Computed values

formula, system, functional, remark, result
adsorbate-free (111) surface of CoSi2 with Si/Co/Si as its top three atomic layers, "surface Co atom (bonded to 7 Si, and to Zr of the adsorbate; 0.6 Å below the adsorbate-free surface's top heavy atom; one of 3 alike) beside intact adsorbed ZrCp(NMe2)3, adsorption density 0.91 nm⁻²", RPBE ΔSCF on r2SCAN+rVV10 geometries, "its lab check passed, but had no case like this; partly dissociated, with a bond stretched by over 18%", Co 2p3/2 binding energy shift relative to the substrate peak -0.17 eV
adsorbate-free Ir (111) facet, "Co atom (in C11H10Co2O5; bonded to 5 C and Co) of the adsorbed product of the step CCTBA → CO* + C11H10Co2O5* (CCTBA dissociates at its Co-C bond), adsorption density 0.98 nm⁻²", RPBE ΔSCF on r2SCAN+rVV10 geometries, "not checked against measurements; the product may have lower forms; a charge-transfer final state, so the main line may lie higher; less sure for a transition metal in a compound", "core-level Co 2p3/2 binding-energy shift (relative to Co bonded to 5 C and Co in gaseous CCTBA, after adding the adsorbate-free surface's work function) -1.68 eV"
bare Co(0001), "surface Co atom (bonded to 9 Co, and to F of the adsorbate; level with the adsorbate-free surface's top heavy atom; one of 7 alike) beside the adsorbed product of the step WF6 → WF5* + F*, coverage 1.19 per nm²", RPBE ΔSCF on r2SCAN+rVV10 geometries, "its lab check passed, but had no case like this; the product may have lower forms; about the mean of a spin-split line", Co 2p3/2 binding energy shift relative to the substrate peak -0.19 eV
clean (0001) face of Al2O3 in the alpha phase, "Co atom (in C11H10Co2O5; bonded to 4 C and Co, and to O of the surface) of the adsorbed product of the step CCTBA → CO* + C11H10Co2O5* (CCTBA dissociates at its Co-C bond), adsorption density 0.73 nm⁻²", r2SCAN ΔSCF on r2SCAN+rVV10 geometries, not checked against measurements; the product may have lower forms; less sure for a transition metal in a compound, core-level Co 2p3/2 binding-energy shift (relative to Co bonded to 5 C and Co in gaseous CCTBA) -1.34 eV; initial-state part of the Co 2p3/2 shift (relative to Co bonded to 5 C and Co in gaseous CCTBA) -0.53 eV; final-state (screening) part of the Co 2p3/2 shift (relative to Co bonded to 5 C and Co in gaseous CCTBA) -0.81 eV
hydroxylated monoclinic ZrO2(-111) surface (4.5 bridging OH/nm²), "Co atom (bonded to 7 C) of intact adsorbed CoCp(CO)2, adsorption density 0.75 nm⁻²", r2SCAN ΔSCF on r2SCAN+rVV10 geometries, not checked against measurements; less sure for a transition metal in a compound, ΔBE(Co 2p3/2) relative to Co coordinated to 7 C in gaseous CoCp(CO)2 -0.31 eV; initial-state part of the Co 2p3/2 shift (relative to Co bonded to 7 C in gaseous CoCp(CO)2) 0.84 eV; final-state (screening) part of the Co 2p3/2 shift (relative to Co bonded to 7 C in gaseous CoCp(CO)2) -1.15 eV
α-cristobalite SiO2 (101) with silanol number α_OH = 4.9 nm⁻² (single silanols), "Co atom (in C2CoNO3; bonded to N and 2 C, and to O of the surface) of the adsorbed product of the step Co(CO)3(NO) → Co(CO)2(NO)* + CO, adsorption density 0.61 nm⁻²", PBEsol ΔSCF on r2SCAN+rVV10 geometries, not checked against measurements; the product may have lower forms; less sure for a transition metal in a compound, Co 2p3/2 CLS (ref. Co bonded to N and 3 C in Co(CO)3(NO) gas) -1.42 eV
"fluorinated monoclinic HfO2(-111), with 18.3 F per nm²", "Co atom (bonded to 5 C and Co; one of 2 alike) of intact adsorbed dicobalt hexacarbonyl tert-butylacetylene, coverage 0.76 per nm²", HSE06 ΔSCF on r2SCAN+rVV10 geometries, "not checked against measurements; the surface is metastable, as it has a lower form; a bond of the surface opens; less sure, as electrons probably drifted into a level that the hole pulls down; less sure for a transition metal in a compound", core-level Co 2p3/2 binding-energy shift (relative to Co bonded to 5 C and Co in gaseous CCTBA) 0.05 eV